Calculated properties

gaseous SnH2(py) (name: dihydrido(pyridine)tin) was studied in binary-encounter-Bethe (BEB) theory on Hartree-Fock orbitals with an ωB97M-V threshold (remark: not checked against measurements), where its total cross section for ionization by electron impact at 8 eV equals 0.308 Å², its total cross section for ionization by electron impact at 10 eV equals 1.29 Å², its total cross section for ionization by electron impact at 12 eV equals 2.71 Å², its total cross section for ionization by electron impact at 15 eV equals 4.91 Å², its total cross section for ionization by electron impact at 20 eV equals 8.37 Å² and its total cross section for ionization by electron impact at 30 eV equals 13.2 Å².
gaseous Rh(acac)(cod) (name: (acetylacetonato)(1,5-cyclooctadiene)rhodium) was studied in binary-encounter-Bethe (BEB) theory on Hartree-Fock orbitals with an ωB97M-V threshold (remark: not checked against measurements; Hartree-Fock's electronic state may differ from DFT's), where its total cross section for ionization by electron impact at 8 eV equals 0.222 Å², its total cross section for ionization by electron impact at 10 eV equals 0.808 Å², its total cross section for ionization by electron impact at 12 eV equals 2.33 Å², its total cross section for ionization by electron impact at 15 eV equals 5.65 Å², its total cross section for ionization by electron impact at 20 eV equals 13.4 Å² and its total cross section for ionization by electron impact at 30 eV equals 25.4 Å².
gaseous TaO(NH2) (name: amidooxotantalum) was studied in binary-encounter-Bethe (BEB) theory on Hartree-Fock orbitals with an ωB97M-V threshold (remark: not checked against measurements; Hartree-Fock's electronic state may differ from DFT's; spin-contaminated), where its total cross section for ionization by electron impact at 8 eV equals 0.211 Å², its total cross section for ionization by electron impact at 10 eV equals 0.896 Å², its total cross section for ionization by electron impact at 12 eV equals 1.48 Å², its total cross section for ionization by electron impact at 15 eV equals 2.57 Å², its total cross section for ionization by electron impact at 20 eV equals 4.44 Å² and its total cross section for ionization by electron impact at 30 eV equals 6.84 Å².
Within binary-encounter-Bethe (BEB) theory on Hartree-Fock orbitals with an ωB97M-V threshold, gaseous GaMe(OtBu) (name: (tert-butoxo)(methyl)gallium) (remark: not checked against measurements) is found to have a total cross section for ionization by electron impact at 8 eV of 0.0954 Å², a total cross section for ionization by electron impact at 10 eV of 0.390 Å², a total cross section for ionization by electron impact at 12 eV of 0.771 Å², a total cross section for ionization by electron impact at 15 eV of 2.07 Å², a total cross section for ionization by electron impact at 20 eV of 5.94 Å² and a total cross section for ionization by electron impact at 30 eV of 11.7 Å².
Within binary-encounter-Bethe (BEB) theory on Hartree-Fock orbitals with an ωB97M-V threshold, gaseous MoCp(allyl)(CO)2 (name: (allyl)dicarbonyl(cyclopentadienyl)molybdenum) (remark: not checked against measurements; Hartree-Fock's electronic state may differ from DFT's) is found to have a total cross section for ionization by electron impact at 8 eV of 0.217 Å², a total cross section for ionization by electron impact at 10 eV of 1.04 Å², a total cross section for ionization by electron impact at 12 eV of 2.60 Å², a total cross section for ionization by electron impact at 15 eV of 4.96 Å², a total cross section for ionization by electron impact at 20 eV of 10.2 Å² and a total cross section for ionization by electron impact at 30 eV of 18.7 Å².
Within binary-encounter-Bethe (BEB) theory on Hartree-Fock orbitals with an ωB97M-V threshold, gaseous TiCl(OH) (name: chloro(hydroxo)titanium) (remark: not checked against measurements; Hartree-Fock's electronic state may differ from DFT's) is found to have a total cross section for ionization by electron impact at 8 eV of 0.0255 Å², a total cross section for ionization by electron impact at 10 eV of 0.194 Å², a total cross section for ionization by electron impact at 12 eV of 0.365 Å², a total cross section for ionization by electron impact at 15 eV of 1.53 Å², a total cross section for ionization by electron impact at 20 eV of 3.54 Å² and a total cross section for ionization by electron impact at 30 eV of 6.09 Å².
Within binary-encounter-Bethe (BEB) theory on Hartree-Fock orbitals with an ωB97M-V threshold, gaseous WI (name: tungsten monoiodide) (remark: not checked against measurements; its ionization threshold is unsure; Hartree-Fock's electronic state may differ from DFT's) is found to have a total cross section for ionization by electron impact at 8 eV of 0.0811 Å², a total cross section for ionization by electron impact at 10 eV of 0.819 Å², a total cross section for ionization by electron impact at 12 eV of 2.36 Å², a total cross section for ionization by electron impact at 15 eV of 4.84 Å², a total cross section for ionization by electron impact at 20 eV of 7.73 Å² and a total cross section for ionization by electron impact at 30 eV of 10.7 Å².
Within binary-encounter-Bethe (BEB) theory on Hartree-Fock orbitals with an ωB97M-V threshold, gaseous PbF (name: lead monofluoride) (remark: not checked against measurements; too low, as an outer core shell is left out) is found to have a total cross section for ionization by electron impact at 8 eV of 0.0898 Å², a total cross section for ionization by electron impact at 10 eV of 0.545 Å², a total cross section for ionization by electron impact at 12 eV of 0.926 Å², a total cross section for ionization by electron impact at 15 eV of 1.48 Å², a total cross section for ionization by electron impact at 20 eV of 2.51 Å² and a total cross section for ionization by electron impact at 30 eV of 3.84 Å².
Within binary-encounter-Bethe (BEB) theory on Hartree-Fock orbitals with an ωB97M-V threshold, gaseous CuCp(SMe2) (name: (cyclopentadienyl)(dimethyl sulfide)copper) (remark: not checked against measurements; its ionization threshold is unsure; Hartree-Fock's electronic state may differ from DFT's) is found to have a total cross section for ionization by electron impact at 8 eV of 0.488 Å², a total cross section for ionization by electron impact at 10 eV of 1.47 Å², a total cross section for ionization by electron impact at 12 eV of 2.43 Å², a total cross section for ionization by electron impact at 15 eV of 4.19 Å², a total cross section for ionization by electron impact at 20 eV of 8.11 Å² and a total cross section for ionization by electron impact at 30 eV of 14.5 Å².
Within binary-encounter-Bethe (BEB) theory on Hartree-Fock orbitals with an ωB97M-V threshold, gaseous TaMe2 (name: dimethyltantalum) (remark: not checked against measurements; Hartree-Fock's electronic state may differ from DFT's) is found to have a total cross section for ionization by electron impact at 8 eV of 0.298 Å², a total cross section for ionization by electron impact at 10 eV of 1.16 Å², a total cross section for ionization by electron impact at 12 eV of 2.11 Å², a total cross section for ionization by electron impact at 15 eV of 3.63 Å², a total cross section for ionization by electron impact at 20 eV of 6.48 Å² and a total cross section for ionization by electron impact at 30 eV of 9.85 Å².
Within binary-encounter-Bethe (BEB) theory on Hartree-Fock orbitals with an ωB97M-V threshold, gaseous IrCp(py) (name: (cyclopentadienyl)(pyridine)iridium) (remark: not checked against measurements; Hartree-Fock's electronic state may differ from DFT's) is found to have a total cross section for ionization by electron impact at 8 eV of 0.125 Å², a total cross section for ionization by electron impact at 10 eV of 0.739 Å², a total cross section for ionization by electron impact at 12 eV of 2.26 Å², a total cross section for ionization by electron impact at 15 eV of 5.20 Å², a total cross section for ionization by electron impact at 20 eV of 10.9 Å² and a total cross section for ionization by electron impact at 30 eV of 19.5 Å².
Within binary-encounter-Bethe (BEB) theory on Hartree-Fock orbitals with an ωB97M-V threshold, gaseous ZnH(NEt2) (name: (diethylamido)hydridozinc) (remark: not checked against measurements) is found to have a total cross section for ionization by electron impact at 8 eV of 0.0896 Å², a total cross section for ionization by electron impact at 10 eV of 0.523 Å², a total cross section for ionization by electron impact at 12 eV of 0.994 Å², a total cross section for ionization by electron impact at 15 eV of 2.38 Å², a total cross section for ionization by electron impact at 20 eV of 5.69 Å² and a total cross section for ionization by electron impact at 30 eV of 10.7 Å².